Computed values

| compound | space group | system | theory | remark | result |
|---|---|---|---|---|---|
| CTi | Fm-3m | He bound to the C vacancy | r2SCAN+rVV10 on rescaled r2SCAN geometries | not checked against measurements | log10 of the vacancy concentration per host atom required to trap 50% of the He at 100 °C -41.2; log10 of the vacancy concentration per host atom required to trap 50% of the He at 400 °C -22.5; log10 of the vacancy concentration per host atom required to trap 50% of the He at 800 °C -13.8 |
| InP | F-43m | gallium on the phosphorus sublattice at the P-core 30° Shockley partial dislocation, Burgers vector 1/6⟨112⟩, line along ⟨110⟩, glide plane (111), core structure: glide set, with its core atoms paired along the line, one defect per 16.7 Å of line | dielectric-dependent r2SCAN hybrid on r2SCAN geometries | the same calculation in r2SCAN missed its lab check in Si | binding energy to the dislocation in charge state 0 (positive = attractive) 1.34 eV |
| amorphous Ga-Zn oxide (Ga:Zn = 5:1) | - | O atom (bonded to 3 Ga; 3.60 Å from the defect) at an O vacancy with one H 2.1 Å away (charge -1; as H on metal; the missing O was bonded to 3 Ga; the metals nearest to the vacant site are Ga at 1.5 Å, Ga at 1.6 Å, Ga at 2.1 Å, Ga at 3.2 Å and Zn at 3.3 Å) | HSE06 on r2SCAN geometries | such values missed their lab check; a learned potential made the glass; metals trap two of the electrons | ¹⁷O quadrupole coupling C_Q (eQV_zz/h) 5.74 MHz |
| β-Ga2O3 | C2/m | Cd on Ga's site, on the Ga site with 6 O neighbours at a mean 2.00 Å, net spin 1 μB at charge 0 and 0 μB at charge -1 | r2SCAN | this method missed its lab check | transition level ε(−/0) measured from the VBM 0.48 eV; transition level ε(−/0) measured down from the CBM 2.54 eV |
| NiHCl(a) → NiCl(a) + H(a) on the Al-terminated (100) face of NiAl | - | - | harmonic transition-state theory on RPBE//rev-vdW-DF2 | - | log10 k_fwd (s⁻¹) at 200 °C 7.4; log10 k_fwd (s⁻¹) at 300 °C 8.5; log10 k_fwd (s⁻¹) at 400 °C 9.2; log₁₀(k_−1/s⁻¹), reverse step, per site with θ = 1 for each reacting adsorbate, T = 300 °C 9.2 |
| H monomer on Mo(211) | - | - | r2SCAN+rVV10 | not checked against measurements; the slab's magnetism may be an artefact | energy of adsorption from the free atom (negative for stable adsorption) -3.240 eV |
| interstitial Cl near the interface of Si4O5N2 on Si(001) | - | 0.1 Å into the Si from interface 2, bonded to 1 Si at charge +1, bonded to 1 Si at charge -1, Fermi level at the VBM of Si, against Cl2 molecules | r2SCAN | one site in one model; includes a wider rearrangement of the stack; the defect moves or rebonds away from this site; not converged with the cell's size; not checked against measurements | ΔE_f, charge state -1 0.58 eV |
| amorphous HfO2 surface at a coverage of 6.7 OH per nm² | - | C atom (in a molecule with no bond to the surface; bonded to 2 H and 2 C; one of 2 alike) of intact adsorbed 3-hexyne, adsorption density 0.84 nm⁻² | PBEsol ΔSCF on r2SCAN+rVV10 geometries | its lab check passed, but had no case like this; one small patch, and a learned potential made the glass | BE(C 1s) relative to E_vac of the surface prior to adsorption (single-line experimental calibration) 290.08 eV |
| the gas-phase protolysis BCl2F + HF → BClF2 + HCl | - | - | PBE0-D3(BJ)//ωB97X-D3(BJ) | - | enthalpy change of the reaction at 298 K -60.4 kJ mol⁻¹ |
| In-Zn-O in the amorphous phase (In:Zn at. ratio 1:2) | - | O atom (bonded to 1 In and 3 Zn; 2.90 Å from the defect) (the higher in coupling of 2 such) at an O vacancy holding two H (charge +2; as one H on metal and a hydroxyl; the missing O was bonded to 1 In and 3 Zn; nearest metals Zn at 1.9 Å, Zn at 2.0 Å, In at 2.2 Å, Zn at 2.2 Å and Zn at 2.8 Å) | HSE06 on r2SCAN geometries | such values missed their lab check; a learned potential made the glass | ¹⁷O quadrupole coupling C_Q (eQV_zz/h) -1.37 MHz |
| ordered Hf0.5Zr0.5O2 | Pc | complex of titanium substituting for hafnium and aluminum substituting for zirconium, polar orthorhombic phase, Hf and Zr in alternate (001) planes, charge 0, spin 1/2, about C1 symmetry, nucleus: Zr with 7 O at 2.03 to 2.46 Å, 2.46 Å from the atom with the most spin | PBEsol on HSE06 geometries | a lower, rearranged state exists; the isotropic part lacks core polarization | ⁹¹Zr anisotropic hyperfine coupling constant b (A∥ = a + 2b) -0.27 MHz |
| Na monomer on W(100) | - | - | r2SCAN+rVV10 | the slab's magnetism may be an artefact | nearest-neighbor W distance at the lowest-energy site 3.31 Å; Δz from the clean surface's topmost atom, at the most stable binding site 2.56 Å; Bader charge at the most stable site 0.78 e; absolute Hirshfeld spin moment of the adatom at its most stable site 0.00 Bohr magnetons |
| α-cristobalite SiO2(101) slab with single (Q3) silanols at a coverage of 4.9 nm⁻² | - | Cl atom (in ClHOSb; bonded to Sb) of the adsorbed product of the step O-SbCl2* + H2O → O-SbCl(OH)* + HCl (earlier: SbCl3 binds at O-H and loses Cl as HCl), adsorption density 0.61 nm⁻² | PBEsol ΔSCF on r2SCAN+rVV10 geometries | its lab check passed, but had no case like this; the product may have lower forms; less sure, as electrons probably drifted into a level that the hole pulls down | BE(Cl 2p3/2) relative to E_vac of the surface prior to adsorption (single-line experimental calibration) 204.99 eV |
| amorphous InGaZnO4 (cooled at 3 K/ps) | - | O atom (of a hydroxyl; neighbours Ga at 1.84 Å (which has 4 O), In at 2.12 Å (5 O); H at 1.004 Å; 1.0 Å from the defect) at interstitial H (charge +1; as a hydroxyl; nearest metals Ga at 2.4 Å, In at 2.6 Å, Zn at 2.7 Å, Zn at 2.7 Å and Ga at 2.9 Å), 1 eV broadening, energy scale calibrated to ZnO's measured peak | r2SCAN with half a core hole | such values missed their lab check; a learned potential made the glass | E_onset (O K-edge, σ = 0.25 Mb) 533.59 eV; O K-edge XAS centroid (528–548 eV) 540.33 eV; oxygen K-edge absorption peak energy (1st of 2 peaks) 537.2 eV; position of the 2nd of 2 oxygen K-edge absorption peaks 541.4 eV |
| reaction Rh(EtCp)(cod)* → Rh(cyclo[CH2CH2CHCHCH2CHCHCH])(EtCp)* + H* on Rh(211) precovered with 7.9 NH per nm² | - | 1.78 nm² cell, cod: 1,5-cyclooctadiene | optB88-vdW//rev-vdW-DF2 | the same calculation in rev-vdW-DF2 missed its lab check on clean surfaces' barriers; any barrier to entering the layer is left out | transition-state energy referenced to the vapour-phase reactant -0.07 eV |
| CdTe (space group F-43m) doped with 2.3×10²⁰ cm⁻³ Al occupying 1.56% of the Cd sublattice | - | periodic impurity array (q = 0), undoped r2SCAN+rVV10 latt. params., w/o SOC | LAK on r2SCAN geometries | not checked against measurements | E_F − E_C 0.733 eV |